DFT results

Compound & Space group & Case & Theory & Remark & True interstitial energy above the ground-state configuration on a host lattice site [eV] \\
\hline
RuSi (ruthenium silicide) & Pm3̄m & migration of the Mo interstitial & r²SCAN & not checked against measurements & 0.84 \\
TaN (tantalum nitride) & P6̄m2 & migration of the Pt interstitial & optB86b-vdW on r2SCAN geometries & not checked against measurements & 1.27 \\
Nb₂N (niobium nitride) & P3̄1m & migration of the Ta interstitial & PBEsol on r2SCAN geometries & not checked against measurements; a lower, disordered structure isn't counted & 0.35 \\